Calculated properties

Formula & Space group & Method & Remark & Energy of formation [eV per atom] \\
\hline
BaIr2GaSn & #129 & MACE-MPA-0 (machine-learned potential) & - & -0.44 \\
Ru7Co3 & P-6m2 & MACE-MPA-0 (machine-learned potential) & - & 0.09 \\
MnFe2F8 & #121 & DFT (PBEsol) & not the ground state & -2.09 \\
LaPtGeSi & #11 & vdW-DF3-opt2 & doubtful: it includes the strain energy of another functional's geometry & -1.04 \\